Computed values

At the HSE06-D3(BJ)//r²SCAN+rVV10 level, the reaction Al* + 3 F* + Al(CH3)3(g) → Al vacancy + AlF2(CH3)(g) + AlF(CH3)2(g) at a top Al atom (originally bonded to 5 F) on amorphous AlF3 (1.39 nm² cell) (remark: r2SCAN+rVV10 missed its lab check on which materials etch; one site of one small amorphous model) shows an overall reaction energy, normalized per atom removed of 3.52 eV.
At the RPBE//r²SCAN+rVV10 level, the reaction Zr* + 4 F* + 2 HBr(g) → Zr vacancy + ZrF2Br2(g) + 2 HF(g) at a top Zr atom (originally bonded to 6 F) on β-phase ZrF$_{4}$(-111) (1.80 nm² cell) (remark: r2SCAN+rVV10 missed its lab check on which materials etch) shows an overall reaction energy, normalized per atom removed of 0.99 eV.
According to r²SCAN+rVV10, the etch reaction LaF3(s) + CH3COOH(g) → LaF2(CH3COO)(g) + HF(g) of bulk crystalline LaF$_{3}$ [P-3c1] has an overall reaction energy, normalized per atom removed of 4.36 eV.
According to rev-vdW-DF2//r²SCAN+rVV10, the etch reaction Cu(s) + 2 HCl(g) + 2 PMe3(g) → CuCl2(PMe3)2(g) + H2(g) of bulk Cu [Fm-3m] (remark: only r2SCAN+rVV10 has a lab check's verdict) has an overall reaction energy, normalized per atom removed of -1.31 eV.
According to r²SCAN+rVV10, the reaction Al* + 3 F* + 3 Sn(acac)2(g) → Al vacancy + Al(acac)3(g) + 3 SnF(acac)(g) at a top Al atom (originally bonded to 4 F and 2 O) on non-crystalline AlOF (in a rebuilt form of the surface, 1.39 nm² cell) (remark: this method missed its lab check on which materials etch; one site of one small amorphous model) has an overall reaction energy, normalized per atom removed of 3.69 eV.
At the ωB97M-V//r²SCAN+rVV10 level, the reaction Al* + 3 F* + HCOOH(g) → Al vacancy + AlF2(HCOO)(g) + HF(g) at a top Al atom (originally bonded to 3 O and 3 F) on α-Al$_{2}$O$_{3}$(0001) slab with a fluorinated surface holding 15.3 F per nm² (1.37 nm² cell) (remark: r2SCAN+rVV10 missed its lab check on which materials etch) shows an overall reaction energy, normalized per atom removed of 4.33 eV.
According to ωB97M-V//r²SCAN+rVV10, the reaction In* + 3 F* + 2 CH3OH(g) → In vacancy + InF(OCH3)2(g) + 2 HF(g) at a top In atom (originally bonded to 6 F) on InF$_{3}$(01-12) slab (1.17 nm² cell) (remark: r2SCAN+rVV10 missed its lab check on which materials etch) has an overall reaction energy, normalized per atom removed of 5.53 eV.
According to RPBE//r²SCAN+rVV10, the reaction Zn* + 2 F* + 2 CH3CN(g) → Zn vacancy + ZnF2(CH3CN)2(g) at a top Zn atom (originally bonded to 4 F and 1 O) on fluorinated wurtzite ZnO(10-10) with 11.9 F/nm² (1.34 nm² cell) (remark: not checked against measurements; the surface is metastable, as it has a lower form) has an overall reaction energy, normalized per atom removed of 0.91 eV.
At the HSE06-D3(BJ)//r²SCAN+rVV10 level, the reaction Y* + 3 F* + SiI4(g) → Y vacancy + YF2I(g) + SiFI3(g) at a top Y atom (originally bonded to 8 F) on YF$_{3}$(010) slab (1.66 nm² cell) (remark: r2SCAN+rVV10 missed its lab check on which materials etch) shows an overall reaction energy, normalized per atom removed of 5.52 eV.
According to r²SCAN+rVV10, the reaction Hf* + 4 F* + 4 CH3OH(g) → Hf vacancy + Hf(OCH3)4(g) + 4 HF(g) at a top Hf atom (originally bonded to 6 F) on HfF$_{4}$(100) slab (1.52 nm² cell) (remark: this method missed its lab check on which materials etch) has an overall reaction energy, normalized per atom removed of 5.53 eV.
At the HSE06-D3(BJ)//r²SCAN+rVV10 level, the etch reaction MgCl2(s) + iPrOH(g) → MgCl(OiPr)(g) + HCl(g) of bulk crystalline MgCl$_{2}$ [R-3m] (remark: only r2SCAN+rVV10 has a lab check's verdict) shows an overall reaction energy, normalized per atom removed of 3.65 eV.
At the r²SCAN+rVV10 level, the reaction Hf* + 4 F* + 3 Zn(C2H5)2(g) → Hf vacancy + HfF(C2H5)3(g) + 3 ZnF(C2H5)(g) at a top Hf atom (originally bonded to 6 F) on amorphous HfF4 (1.39 nm² cell) (remark: this method missed its lab check on which materials etch; one site of one small amorphous model) shows an overall reaction energy, normalized per atom removed of 6.51 eV.
At the r²SCAN+rVV10 level, the etch reaction 1/2 In2O3(s) + 3 Hdmae(g) → In(dmae)3(g) + 1.5 H2O(g) (dmae = 2-dimethylaminoethoxide) of bulk crystalline In$_{2}$O$_{3}$ [Ia-3] shows an overall reaction energy, normalized per atom removed of 0.86 eV.
According to rev-vdW-DF2//r²SCAN+rVV10, the reaction Hf* + 4 F* + 3 HI(g) → Hf vacancy + HfFI3(g) + 3 HF(g) at a top Hf atom (originally bonded to 5 F and 1 O) on amorphous HfO2 with 6.7 F per nm² (1.19 nm² cell) (remark: r2SCAN+rVV10 missed its lab check on which materials etch; one patch of a glass that a learned potential made; the surface is metastable, as it has a lower form) has an overall reaction energy, normalized per atom removed of 4.49 eV.
According to HSE06-D3(BJ)//r²SCAN+rVV10, the reaction Ga* + 3 HCl(g) + CO(g) → Ga vacancy holding 3 H + GaCl3(CO)(g) at a top Ga atom (originally bonded to 3 O) on adsorbate-free β-Ga$_{2}$O$_{3}$(010) (1.37 nm² cell) (remark: not checked against measurements; the surface is metastable, as it has a lower form) has an overall reaction energy, normalized per atom removed of -4.35 eV.
According to rev-vdW-DF2//r²SCAN+rVV10, the etch reaction MgF2(s) + 2 H2(g) → MgH2(g) + 2 HF(g) of bulk MgF2 [P42/mnm] (remark: only r2SCAN+rVV10 has a lab check's verdict) has an overall reaction energy, normalized per atom removed of 7.18 eV.